DFT results

* pristine (100) surface of TiN, reaction Mo(CO)6 → Mo(CO)5* + CO* at a full inhibitor layer of butylphosphonic acid (bound by BuPO3H2 → PC4H10O3* + ½ H2; 5.6 per nm²), 10 Pa gas pressure, 1.78 nm² cell: transition-state theory on rev-vdW-DF2//r²SCAN+rVV10 (remark: not checked against measurements; a surface atom is drawn up, over an unknown barrier; from a constrained structure, not a true saddle; its electronic state is in doubt; the final products' energy is unknown; with estimated vibrations) log10 of the net rate per site in s⁻¹, ignoring competing reactions (150 °C) -108.2, log10 of the net rate per site in s⁻¹, ignoring competing reactions (250 °C) -87.9, log10 of the net rate per site in s⁻¹, ignoring competing reactions (350 °C) -74.1
* clean W(110), reaction MoCp2H2 → MoH(C5H5)2* + H* (MoCp2H2 = bis(cyclopentadienyl)dihydridomolybdenum) at a full inhibitor layer of aniline (bound by aniline → C6H6N* + ½ H2; 2.7 per nm²), 10 Pa gas pressure, 1.48 nm² cell: transition-state theory on rev-vdW-DF2//r²SCAN+rVV10 (remark: not checked against measurements; a higher saddle may lie on the way; a spectator ligand has slipped on or left its metal; assumes that the H is carried off; from a constrained structure, not a true saddle; other bonds change too; the inhibitors move aside, over an unknown barrier; the top may be a constrained point on the way into the layer; with estimated vibrations) log10 of the net rate per site in s⁻¹, ignoring competing reactions (150 °C) -6.1, log10 of the net rate per site in s⁻¹, ignoring competing reactions (250 °C) -5.2, log10 of the net rate per site in s⁻¹, ignoring competing reactions (350 °C) -4.5
* bare amorphous Al2O3 surface, reaction [C6H6N]* + HfCl4 → Cl* + [C6H6N]HfCl3 at a full inhibitor layer of aniline (bound by aniline → C6H6N* + H*; 2.7 per nm²), 10 Pa gas pressure, 1.11 nm² cell: transition-state theory on r²SCAN+rVV10 (remark: not checked against measurements; from a constrained structure, not a true saddle; one patch of a glass that a learned potential made; the products lie above the transition state; with estimated vibrations) log10 of the net rate per site in s⁻¹, ignoring competing reactions (150 °C) 1.8, log10 of the net rate per site in s⁻¹, ignoring competing reactions (250 °C) 2.5, log10 of the net rate per site in s⁻¹, ignoring competing reactions (350 °C) 2.3
* 4H-SiC(0001) with 1 ML of OH (one atop each surface Si), reaction O-H* + HfCp(NMe2)3 → O-Hf(NMe2)3* + CpH (HfCp(NMe2)3 = (cyclopentadienyl)tris(dimethylamido)hafnium), 10 Pa gas pressure, 0.98 nm² cell: transition-state theory on optB88-vdW//r²SCAN+rVV10 (remark: r2SCAN+rVV10 missed its lab check on sticking probabilities; on the hexagonally stacked one of this polytype's two terraces; other bonds change too; the saddle may be that of another motion; with estimated vibrations) log10 of the net rate per site in s⁻¹, ignoring competing reactions (150 °C) -14.7, log10 of the net rate per site in s⁻¹, ignoring competing reactions (250 °C) -12.6, log10 of the net rate per site in s⁻¹, ignoring competing reactions (350 °C) -11.2, log10 of the net rate per site in s⁻¹, ignoring competing reactions (450 °C) -10.1
* wurtzite CoO(0001) with 5.7 bridging OH per nm² (a model of cobalt's native oxide), reaction Ru(tmm)(CO)3 → C7H5O3Ru* + H* (by C-H scission, and then H2O leaves to the gas; Ru(tmm)(CO)3 = tricarbonyl(trimethylenemethane)ruthenium) at a full inhibitor layer of butylphosphonic acid (bound by BuPO3H2 → PC4H10O3* + H*; 2.8 per nm²), 1.40 nm² cell, gas at 10 Pa: transition-state theory on HSE06-D3(BJ)//r²SCAN+rVV10 (remark: not checked against measurements; from a constrained structure, not a true saddle; the highest top is that of the by-product's leaving; with estimated vibrations) log10 of the net rate per site in s⁻¹, ignoring competing reactions (150 °C) -36.1, log10 of the net rate per site in s⁻¹, ignoring competing reactions (250 °C) -29.3, log10 of the net rate per site in s⁻¹, ignoring competing reactions (350 °C) -24.7
* a-MoO3 surface (4.1 OH nm⁻²) representing the native oxide of molybdenum, reaction [C4H9O3P]H* + MoCl5 → [C4H9O3P]MoCl4* + HCl at a full inhibitor layer of butylphosphonic acid (bound by BuPO3H2 + OH* → PC4H10O3* + H2O; 3.4 per nm²), 10 Pa gas pressure, 1.46 nm² cell: transition-state theory on HSE06-D3(BJ)//r²SCAN+rVV10 (remark: not checked against measurements; a chelated product may be lower; from a constrained structure, not a true saddle; one patch of a glass that a learned potential made; the products lie above the transition state; the separated products may be too high; with estimated vibrations) log10 of the net rate per site in s⁻¹, ignoring competing reactions (250 °C) 2.1, log10 of the net rate per site in s⁻¹, ignoring competing reactions (400 °C) 2.0, log10 of the net rate per site in s⁻¹, ignoring competing reactions (550 °C) 1.8
* clean Cu(111), reaction [C8H17O3P]H* + HfCl4 → [C8H17O3P]HfCl3* + HCl at a full inhibitor layer of octylphosphonic acid (bound by OctPO3H2 → PC8H18O3* + ½ H2; 5.4 per nm²), less one molecule per cell,, 10 Pa gas pressure, 1.48 nm² cell: transition-state theory on optB88-vdW//r²SCAN+rVV10 (remark: not checked against measurements; from a constrained structure, not a true saddle; the reference layer relaxed to a lower form; the separated products may be too high; the top may be a constrained point on the way into the layer; with estimated vibrations) log10 of the net rate per site in s⁻¹, ignoring competing reactions (150 °C) -11.2, log10 of the net rate per site in s⁻¹, ignoring competing reactions (250 °C) -8.7, log10 of the net rate per site in s⁻¹, ignoring competing reactions (350 °C) -7.1
* Si(100)-(2×1) with one Si–NH2 and one Si–H per dimer and all Si–NH2 sites along the same edge of the row, reaction N-H* + Hf(MeCp)2Me(OMe) → N-Hf(MeCp)2Me* + MeOH (Hf(MeCp)2Me(OMe) = methoxo(methyl)bis(methylcyclopentadienyl)hafnium), 10 Pa gas pressure, 1.18 nm² cell: transition-state theory on HSE06-D3(BJ)//r²SCAN+rVV10 (remark: r2SCAN+rVV10 missed its lab check on sticking probabilities; a lower path may exist; crowded by its periodic images; with estimated vibrations) log10 of the net rate per site in s⁻¹, ignoring competing reactions (150 °C) -6.7, log10 of the net rate per site in s⁻¹, ignoring competing reactions (250 °C) -6.2, log10 of the net rate per site in s⁻¹, ignoring competing reactions (350 °C) -5.9, log10 of the net rate per site in s⁻¹, ignoring competing reactions (450 °C) -5.6
* bare Mo(110), reaction Mo(CO)6 → Mo(CO)5* + CO* at a full inhibitor layer of (dimethylamino)dimethyl(octyl)silane (bound by SiMe2(nOct)(NMe2) → SiC12H28N* + ½ H2; 2.6 per nm²), 1.54 nm² cell, gas at 10 Pa: transition-state theory on optB88-vdW//r²SCAN+rVV10 (remark: not checked against measurements; from a constrained structure, not a true saddle; other bonds change too; the final products' energy is unknown; the inhibitors move aside, over an unknown barrier; the top may be a constrained point on the way into the layer; with estimated vibrations) log10 of the net rate per site in s⁻¹, ignoring competing reactions (150 °C) -37.8, log10 of the net rate per site in s⁻¹, ignoring competing reactions (250 °C) -31.2, log10 of the net rate per site in s⁻¹, ignoring competing reactions (350 °C) -26.7
* OCH3-terminated α-cristobalite SiO2(101) (4.9 OCH3/nm²), reaction OMe* + MoCl5 → Cl* + MoCl4(OMe), 10 Pa gas pressure, 1.63 nm² cell: transition-state theory on optB88-vdW//r²SCAN+rVV10 (remark: r2SCAN+rVV10 missed its lab check on sticking probabilities; an approximate top, which may be no true saddle; with estimated vibrations) log10 of the net rate per site in s⁻¹, ignoring competing reactions (150 °C) -7.4, log10 of the net rate per site in s⁻¹, ignoring competing reactions (250 °C) -6.5, log10 of the net rate per site in s⁻¹, ignoring competing reactions (350 °C) -5.8, log10 of the net rate per site in s⁻¹, ignoring competing reactions (450 °C) -5.2
* amorphous HfO2 with 6.7 OH per nm², reaction [C4H7O2]* + Hf(NMe2)4 → NMe2* + [C4H7O2]Hf(NMe2)3* (Hf(NMe2)4 = tetrakis(dimethylamido)hafnium) at a full inhibitor layer of butanoic acid (bound by nPrCOOH + OH* → C4H7O2* + H2O; 5.0 per nm²), less one molecule per cell,, 1.19 nm² cell, gas at 10 Pa: transition-state theory on HSE06-D3(BJ)//r²SCAN+rVV10 (remark: not checked against measurements; a higher saddle may lie on the way; from a constrained structure, not a true saddle; one patch of a glass that a learned potential made; the product can fall back, so it assumes a further step that takes 1 s; with estimated vibrations) log10 of the net rate per site in s⁻¹, ignoring competing reactions (150 °C) -46.7, log10 of the net rate per site in s⁻¹, ignoring competing reactions (250 °C) -41.7, log10 of the net rate per site in s⁻¹, ignoring competing reactions (350 °C) -38.4
* a-TiO2:OH (4.1 per nm²) with O-Ru(cymene)(chd·H)* from the O-H* + Ru(cymene)(chd) step, reaction Ru(cymene)(chd·H)* + H2 → RuH(cymene)(chd·H)* + H* (with that H on an atom that held the fragment, and then RuC16H24 leaves to the gas), 10 Pa gas pressure, 1.46 nm² cell: transition-state theory on rev-vdW-DF2//r²SCAN+rVV10 (remark: not checked against measurements; a lower path may exist; an upper limit; one patch of a glass that a learned potential made) log10 of the net rate per site in s⁻¹, ignoring competing reactions (150 °C) -10.5, log10 of the net rate per site in s⁻¹, ignoring competing reactions (250 °C) -7.9, log10 of the net rate per site in s⁻¹, ignoring competing reactions (350 °C) -6.1, log10 of the net rate per site in s⁻¹, ignoring competing reactions (450 °C) -4.8